DFT results

GaAlAs2 (P-4m2) with Be on 6.25% of the Ga sites (6.8×10²⁰ cm⁻³), ordered alloy, periodic array of neutral dopants, at the undoped r2SCAN lattice, no spin-orbit coupling by LAK on r2SCAN geometries (remark: not checked against measurements) => band velocity renormalization v/v_undoped at the Fermi surface (corrected for Brillouin-zone folding) 0.99, spectral weight of the unfolded band at the Fermi surface 99 %, Be character of the band at the Fermi surface 0.9 %, projection of the pristine host band onto the atom the dopant replaces, at the Fermi surface 0.9 %
Ga-doped Zn2SnO4 (P4122) with 3.12% of the Zn sites substituted (7.7×10²⁰ cm⁻³), periodic array of neutral dopants, site beside 6 O, at the undoped r2SCAN lattice, site symmetry 2, no spin-orbit coupling by TASK on r2SCAN geometries (remark: not checked against measurements; another form is close in energy, and other methods may prefer it) => band velocity renormalization v/v_undoped at the Fermi surface (corrected for Brillouin-zone folding) 1, spectral weight of the unfolded band at the Fermi surface 99 %, Ga character of the band at the Fermi surface 1.2 %, projection of the pristine host band onto the atom the dopant replaces, at the Fermi surface 0.5 %
heavily doped BAs (F-43m) with 1.56% substitution of As by Ge ([Ge] = 5.7×10²⁰ cm⁻³), periodic array of neutral dopants, at the undoped r2SCAN lattice, no spin-orbit coupling by r2SCAN (remark: not checked against measurements) => band velocity renormalization v/v_undoped at the Fermi surface (corrected for Brillouin-zone folding) 0.98, spectral weight of the unfolded band at the Fermi surface 94 %, Ge character of the band at the Fermi surface 3.4 %, projection of the pristine host band onto the atom the dopant replaces, at the Fermi surface 0.9 %
Cl_Se-doped wurtzite CdSe (P63mc, 2.78% of Se sites, 4.9×10²⁰ cm⁻³), periodic array of neutral dopants, at the undoped r2SCAN+rVV10 lattice, no spin-orbit coupling by LAK on r2SCAN geometries (remark: not checked against measurements) => band velocity renormalization v/v_undoped at the Fermi surface (corrected for Brillouin-zone folding) 0.98, spectral weight of the unfolded band at the Fermi surface 95 %, Cl character of the band at the Fermi surface 1.8 %, projection of the pristine host band onto the atom the dopant replaces, at the Fermi surface 1.5 %
heavily doped InAs (F-43m) with 3.12% substitution of In by Hf ([Hf] = 5.6×10²⁰ cm⁻³), periodic array of neutral dopants, at the undoped r2SCAN+rVV10 lattice, no spin-orbit coupling by r2SCAN (remark: not checked against measurements; dopant states pin the Fermi level, so the carrier count is an estimate) => band velocity relative to the undoped band's (corrected for the array's band folding, conduction band, at the level that 0.5 electrons per dopant would reach) 0.79, spectral weight kept by the unfolded band (conduction band, at the level that 0.5 electrons per dopant would reach) 79 %, share of the band on Hf (conduction band, at the level that 0.5 electrons per dopant would reach) 5.8 %, share of the band on the replaced atom before doping (conduction band, at the level that 0.5 electrons per dopant would reach) 1.9 %
BAs (F-43m) with Si on 3.12% of the As sites (1.1×10²¹ cm⁻³), periodic array of neutral dopants, at the undoped r2SCAN lattice, no spin-orbit coupling by r2SCAN (remark: not checked against measurements) => band velocity renormalization v/v_undoped at the Fermi surface (corrected for Brillouin-zone folding) 0.98, spectral weight of the unfolded band at the Fermi surface 96 %, Si character of the band at the Fermi surface 3.1 %, projection of the pristine host band onto the atom the dopant replaces, at the Fermi surface 1.7 %
rutile GeO2 (P42/mnm) doped with Cl on 3.12% of the O sites (2.2×10²¹ cm⁻³), periodic array of neutral dopants, at the undoped r2SCAN lattice, no spin-orbit coupling by TASK on r2SCAN geometries (remark: not checked against measurements) => band velocity renormalization v/v_undoped at the Fermi surface (corrected for Brillouin-zone folding) 0.91, spectral weight of the unfolded band at the Fermi surface 92 %, Cl character of the band at the Fermi surface 3.4 %, projection of the pristine host band onto the atom the dopant replaces, at the Fermi surface 1.4 %
GaAlAs2 (space group P-4m2) in which Te replaces 3.12% of the As atoms (6.8×10²⁰ cm⁻³), ordered alloy, periodic array of neutral dopants, at the undoped r2SCAN lattice, no spin-orbit coupling by r2SCAN (remark: not checked against measurements) => band velocity renormalization v/v_undoped at the Fermi surface (corrected for Brillouin-zone folding) 1.01, spectral weight of the unfolded band at the Fermi surface 98 %, Te character of the band at the Fermi surface 2.6 %, projection of the pristine host band onto the atom the dopant replaces, at the Fermi surface 1.1 %
Si-doped AlN (P63mc, 2.78% of Al sites substituted, 1.3×10²¹ cm⁻³), periodic array of neutral dopants, at the undoped r2SCAN lattice, site symmetry m, no spin-orbit coupling by HSE06 on r2SCAN geometries (remark: not checked against measurements; another form is close in energy, and other methods may prefer it) => zone-folding-corrected conduction-band group velocity relative to the undoped band's, at the Fermi level that one electron per dopant would give 0.96, unfolded CB spectral weight at E_F assuming 1 e⁻ per dopant 88 %, projection of the conduction band onto Si atoms at the Fermi energy for one electron per dopant atom 5.5 %, site-projected conduction-band weight (replaced atom, before doping, at the level reached with one electron per dopant) 1.8 %
3C-SiC (space group F-43m) doped with 1.5×10²¹ cm⁻³ S occupying 3.12% of the Si sites, periodic array of neutral dopants, at the undoped r2SCAN lattice, site symmetry 3m, no spin-orbit coupling by TASK on r2SCAN geometries (remark: not checked against measurements) => zone-folding-corrected conduction-band group velocity relative to the undoped band's, at the Fermi level that one electron per dopant would give 0.81, unfolded CB spectral weight at E_F assuming 1 e⁻ per dopant 61 %, projection of the conduction band onto S atoms at the Fermi energy for one electron per dopant atom 13 %, site-projected conduction-band weight (replaced atom, before doping, at the level reached with one electron per dopant) 2.3 %
InN:Ge (P6_3mc, N_Ge = 8.9×10²⁰ cm⁻³, substitutional on 2.78% of the In sublattice), periodic array of neutral dopants, at the undoped r2SCAN lattice, no spin-orbit coupling by HSE06 on r2SCAN geometries (remark: not checked against measurements) => band velocity renormalization v/v_undoped at the Fermi surface (corrected for Brillouin-zone folding) 1.01, spectral weight of the unfolded band at the Fermi surface 97 %, Ge character of the band at the Fermi surface 1.1 %, projection of the pristine host band onto the atom the dopant replaces, at the Fermi surface 1.1 %
MgZnO2 (Pmc21) with Sb on 6.25% of the Mg sites (1.3×10²¹ cm⁻³), ordered alloy, periodic array of neutral dopants, at the undoped r2SCAN lattice, site symmetry m, no spin-orbit coupling by r2SCAN (remark: not checked against measurements; another form is close in energy, and other methods may prefer it; the mass is rough, as the band is strongly mixed) => band velocity renormalization v/v_undoped at the Fermi surface (corrected for Brillouin-zone folding) 0.73